* ordered Bi₂S₁.₅Te₁.₅ (space group Immm): revPBE+D3(BJ) (remark: doubtful: it includes the strain energy of another functional's geometry) formation energy from the elements -0.1 eV/atom
* CuAu-ordered In₀.₅Ga₀.₅Sb (space group P4̄m2): DFT (PBE) formation energy from the elements -0.1 eV/atom
* Al₄C₂Si (space group R3m): PET-MAD-S 1.6 (machine-learned potential) (remark: doubtful: it relaxed to a cell whose proportions differ from the given one's by over 8%) formation energy from the elements 0.1 eV/atom
* Mg2Sn3O8 (space group P63mc): r²SCAN+rVV10 (remark: doubtful: it includes the strain energy of another functional's geometry) formation energy from the elements -2.3 eV/atom
* Au2AgIn3Sn6 (space group Cm): DFT (PBE) formation energy from the elements 0.0 eV/atom
* W₂Mo₂SeTe₇ (space group P3m1): rev-vdW-DF2 formation energy from the elements -0.2 eV/atom
* Cd₂Mg₆S₅Se₃ (space group P3m1): DFT (PBEsol) formation energy from the elements -1.2 eV/atom
* WZrS4 (space group I-4): DFT (PBEsol) formation energy from the elements -0.7 eV/atom
* Ta2TiN3 (space group P-6): PET-OMat-S (machine-learned potential) formation energy from the elements -1.3 eV/atom
* Ga₂Al₃P₂As₃ (space group R3m): DFT (LDA) (remark: doubtful: it includes the strain energy of another functional's geometry) formation energy from the elements -0.5 eV/atom
* Hf₂CoNi₃Si₄ (space group C222): SevenNet-0 (machine-learned potential) formation energy from the elements -0.8 eV/atom
* L12 MnNi₃: DFT (LDA) (remark: doubtful: it includes the strain energy of another functional's geometry) formation energy from the elements 0.0 eV/atom
* ZnMgGa₂Ge₂ (space group P3m1): PET-OMat-S (machine-learned potential) formation energy from the elements 0.0 eV/atom
* 18R-zinc(II) sulfide, started as R3m (form 1): DFT (PBE) formation energy from the elements -0.8 eV/atom; vs experiment: ZnS (phase not stated): formation enthalpy = -205.3 kJ/mol, or -1.064 eV/atom (298 K)
* CoNiSn₄ (space group P4/mmm): DFT (PBEsol) formation energy from the elements -0.2 eV/atom
* YSc₂N₃ (space group I4/mmm): DFT (PBEsol) formation energy from the elements -2.0 eV/atom
* WC-type vanadium(IV) carbide: DFT (LDA) formation energy from the elements -0.2 eV/atom; vs experiment: VC (NaCl type, Fm-3m): formation enthalpy = -100.9 kJ/mol
* SnGeSiO₆ (space group P2): DFT (LDA) formation energy from the elements -2.1 eV/atom
* ordered Ta₀.₄Nb₀.₆N (space group R3̄m): WC (remark: doubtful: it includes the strain energy of another functional's geometry) formation energy from the elements -1.1 eV/atom
* ordered Sn₀.₂₅Si₀.₇₅O₂ (space group P3m1): SevenNet-l3i5 (machine-learned potential) formation energy from the elements -2.3 eV/atom
* Nd₃Mn₈Ge₄ (space group P6₃mc): DFT (PBE) formation energy from the elements -0.3 eV/atom
* AgCuIn (space group R3m): PET-OMAD-S (machine-learned potential) formation energy from the elements 0.1 eV/atom
* WReS₃Se (space group P3m1): PBE+D3(BJ) formation energy from the elements -0.6 eV/atom
* InCrO₃ (space group Pna2₁): PW91 (remark: doubtful: it includes the strain energy of another functional's geometry) formation energy from the elements -1.8 eV/atom